{"formula": "LaEr₂In", "sg": "P4/mmm, no. 123", "xc": "LDA (VWN)", "remark": "doubtful", "density of states within about 0.2 eV of the Fermi level [states/eV per atom]": 6.086, "mean Fermi velocity [10⁵ m/s]": 0.515}
{"formula": "ZrTaSi", "sg": "I4/mmm, no. 139", "xc": "PET-OMAD-S (machine-learned potential)", "lowest optical phonon at the zone centre (negative if imaginary) [cm⁻¹]": 135.6}
{"formula": "CaFeOSe", "sg": "P21", "xc": "PBE0", "net magnetic moment [μB/atom]": 0.00}
{"formula": "Y₄Co₄InGa", "sg": "C2/m, no. 12", "xc": "MACE-MPA-0 (machine-learned potential)", "shear modulus (Hill average) [GPa]": 38.89, "Young's modulus (Hill average) [GPa]": 100.8, "highest zone-centre vibration of the computed cell [cm⁻¹]": 206.2, "energy of mixing from Y2Co2Ga and Y2Co2In in the Immm structure [meV/atom]": 6.345, "Poisson's ratio (Hill average)": 0.296, "longitudinal speed of sound in a polycrystal [km/s]": 4.473}